DFT results

## InGaZnO4 in the amorphous phase, Zn atom (bonded to 4 O and 1 H; to 4 O without the defect; 1.79 Å from the defect) at interstitial H (charge -1; as H on metal; nearest metals Zn at 1.7 Å, Zn at 1.8 Å, In at 2.2 Å, Zn at 2.5 Å and In at 3.2 Å)
HSE06 on r2SCAN geometries results
remark: such values missed their lab check; a learned potential made the glass; usually not the lowest form at this charge
C_Q (e²qQ/h) of ⁶⁷Zn: 12.4 MHz

## amorphous SiO2 with 4.1 OH per 100 Å² of surface, reaction O-[C4H12NSi]* + MoOF4 → O-MoOF3* + [C4H12NSi]F at a full inhibitor layer of bis(dimethylamino)dimethylsilane (bound by SiMe2(NMe2)2 + H* → SiC4H12N* + C2H7N; 2.1 per nm²), less one molecule per cell,, cell footprint 1.45 nm²
r2SCAN+rVV10 results
remark: an unconfirmed saddle; one patch of a glass that a learned potential made; the reference layer relaxed to a lower form; the slab has a lower form
Si–F distance between the reacting atoms in the transition state: 1.95 Å
Mo–O distance between the reacting atoms in the transition state: 2.01 Å
Si–O distance between the reacting atoms in the transition state: 2.09 Å
Mo–F distance between the reacting atoms in the transition state: 2.07 Å